DFT results

1. Si3Ge (P-4m2) with Ti on 6.25% of the Ge sites (7.5×10²⁰ cm⁻³), ordered alloy, periodic array of neutral dopants, at the undoped r2SCAN lattice, no spin-orbit coupling: HSE06 on r2SCAN geometries (remark: not checked against measurements) energy of the conduction valley at 0.33 of the way from Γ to Z relative to the band edge in the undoped host 0.179 eV, change upon doping in the energy offset from the CBM of the conduction valley at fractional position 0.33 on the path from Γ to Z -0.035 eV
2. diamond cubic Si (Fd-3m), Te on Si's site next to Zn on Si's site, in its lowest form at each charge: r2SCAN charge-state +1 relaxation volume, Fermi level pinned to the valence band edge 14.5 Å^3, Ω_rel for q = +1 with E_F at the conduction-band minimum 11.7 Å^3, lowest (most negative or least positive) strain derivative of the formation energy among defect orientations, (001) biaxial tension, charge state +1, Fermi level at the valence band maximum -140 meV/%, upper bound over defect orientations of the formation energy change per unit tensile biaxial strain in the (001) plane, charge +1, Fermi level at VBM -97 meV/%, strain derivative of the defect formation energy for uniaxial stress along [110] (tensile strain positive), charge state +1, E_F at the VBM, minimum over defect orientations -86 meV/%, max. dE_f/dε over orientations (uniaxial stress ∥ [110], tensile ε > 0, q = +1, E_F = E_VBM) -24 meV/%
3. amorphous InGaZnO4 bearing 6.9 OH groups per square nanometer, surface O atom (bonded to 2 Ga, and to Sn of the adsorbate; 1.6 Å below the adsorbate-free surface's top heavy atom) beside the adsorbed product of the step O-SnBr3* + H2O → O-SnBr2(OH)* + HBr (earlier: SnBr4 binds at O-H and loses Br as HBr), coverage 0.86 × 10¹⁴ cm⁻²: r2SCAN ΔSCF on r2SCAN+rVV10 geometries (remark: its lab check passed, but had no case like this; one small patch, and a learned potential made the glass; the surface is metastable, as it has a lower form; the product may have lower forms) E_B(O 1s) (adsorbate-free surface E_vac = 0, calibrated to one experimental line) 535.62 eV, XPS chemical shift of O 1s from the substrate component 1.07 eV, initial-state contribution to the substrate-referenced oxygen 1s binding-energy shift 0.58 eV, screening component of the substrate-referenced oxygen 1s binding-energy shift 0.49 eV
4. HI(ads) → H(ads) + I(ads) on NiSi2(111) (Si termination) with 6.9 I nm⁻² preadsorbed, slab cell with a surface area of 1.15 nm²: rev-vdW-DF2 (remark: this method missed its lab check on clean surfaces' barriers; any barrier to entering the layer is left out) saddle-point energy with respect to the gaseous reactant 0.18 eV